Computed values

Fe₃B₄ (Immm) was studied in r2SCAN+rVV10, where its DOS near E_F (about ±0.4 eV) equals 0.419 states/eV per atom, its spin polarization ratio near the Fermi energy equals -32.09 % and its max. atomic spin moment m_s equals 1.843 μ_B. A neutral missing Fe atom (VFe) in Zr₄FeCo (I422) (24-atom cell) was studied in DFT (PBEsol), where its DOS near E_F (about ±0.4 eV) equals 1.206 states/eV per atom. In substituting for Ga in SrAu2ZnGa (I-4m2) (1 in 5) was studied in AM05, where its DOS near E_F (about ±0.4 eV) equals 0.457 states/eV per atom. Within r2SCAN+rVV10, Ti replacing Ta (TiTa) in Ta₂Nb₂CrC₅ (R3̄m) (1 in 8) is found to have a DOS near E_F (about ±0.4 eV) of 0.290 states/eV per atom, a spin polarization ratio near the Fermi energy of 1.87 %, a total spin magnetic moment of the cell of 8.966 μ_B and a max. atomic spin moment m_s of 2.263 μ_B. Within r2SCAN+rVV10, Zr replacing Cr (ZrCr) in TaCr₂ (Fd3̄m) (1 in 16) is found to have a DOS near E_F (about ±0.4 eV) of 0.840 states/eV per atom. Within AM05, Ge replacing Si (GeSi) (site 2 of 3) in Mg₉Si₅ (P6₃/m) (1 in 10) is found to have a DOS near E_F (about ±0.4 eV) of 0.131 states/eV per atom. Neutral Sn on the Ca site (SnCa) (site 2 of 2) in Ca₃LaSn₁₂ (P4/mmm) (32-atom cell) was studied in r2SCAN+SOC, where its DOS near E_F (about ±0.4 eV) equals 0.439 states/eV per atom. The neutral Rh self-interstitial (Rhᵢ) in Zr₃RhGa₅ (P31m) (27-atom cell) was studied in DFT (PBEsol), where its DOS near E_F (about ±0.4 eV) equals 0.400 states/eV per atom. Bi substituting for Nb in Nb2C (P-3m1) (1 in 18) was studied in hybrid DFT (HSE06), where its DOS near E_F (about ±0.4 eV) equals 0.277 states/eV per atom. Within hybrid DFT (HSE06), La substituting for Y (site 1 of 2) in Y3MoC3 (Cmcm) (16.7% La) is found to have a DOS near E_F (about ±0.4 eV) of 0.309 states/eV per atom. Within DFT-LDA, TaRe₃S₄Te₄ (R3m) is found to have a DOS near E_F (about ±0.4 eV) of 0.420 states/eV per atom. Cl replacing S (Cl_S) (next to 2 Mo and 1 V) in a sheet of MoVS₄ (1 in 24) was studied in HISS, where its DOS near E_F (about ±0.4 eV) equals 0.189 states/eV per atom. Within HSE12, neutral S on the Te site (STe) in PtSTe (C2/m) (36-atom cell) is found to have a DOS near E_F (about ±0.4 eV) of 0.115 states/eV per atom. BaRuIrO₆ (P312) was studied in BEEF-vdW, where its DOS near E_F (about ±0.4 eV) equals 0.442 states/eV per atom, its spin polarization ratio near the Fermi energy equals 15.41 % and its max. atomic spin moment m_s equals 1.103 μ_B. Neutral Rh on the vanadium site (Rh_V) in VRh₃ (P6₃/mmc) (24-atom cell) was studied in DFT (PBEsol), where its DOS near E_F (about ±0.4 eV) equals 0.864 states/eV per atom. Within EV93, Zr replacing Ca (ZrCa) in CaYNi₂As₂ (P3̄m1) (1 in 4) is found to have a DOS near E_F (about ±0.4 eV) of 0.496 states/eV per atom. Sr replacing La (SrLa) in Ca₂Mg₃La (P4/mmm) (1 in 4) was studied in vdW-DF-cx, where its DOS near E_F (about ±0.4 eV) equals 0.913 states/eV per atom. Within r2SCAN+rVV10, neutral Fe on the Sc site (FeSc) in ScTaFe₄ (F4̄3m) (24-atom cell) is found to have a DOS near E_F (about ±0.4 eV) of 0.560 states/eV per atom, a spin polarization ratio near the Fermi energy of -5.26 %, a total spin magnetic moment of the cell of 33.97 μ_B and a max. atomic spin moment m_s of 3.115 μ_B. A neutral La-on-Cu antisite (4-fold site) in CaLa2Cu4Si4 (Immm) (33-atom cell) was studied in r2SCAN+SOC, where its DOS near E_F (about ±0.4 eV) equals 0.443 states/eV per atom. Within TASK, MgHf₂Pd₉ (P4/mmm) is found to have a DOS near E_F (about ±0.4 eV) of 0.437 states/eV per atom. S replacing Se (SSe) in Ba₄BiSe₂ (I4₁/amd) (1 in 8) was studied in r2SCAN+SOC, where its DOS near E_F (about ±0.4 eV) equals 0.646 states/eV per atom. Sr substituting for Ca in CaRh3Sn2 (P6mm) (1 in 6) was studied in r2SCAN+rVV10+SOC, where its DOS near E_F (about ±0.4 eV) equals 0.484 states/eV per atom. Within optB88-vdW, a neutral missing Ti atom (VTi) (site 2 of 2) in HfTi₂N₃ (P1̄) (24-atom cell) is found to have a DOS near E_F (about ±0.4 eV) of 0.371 states/eV per atom. Within HSE06+D3(BJ), In₂Sb₂Te₅S (Cm) is found to have a DOS near E_F (about ±0.4 eV) of 0.097 states/eV per atom and an excess enthalpy over a mechanical mixture of P3m1 InSbS₃ and P3m1 InSbTe₃ of 6.773 meV/atom.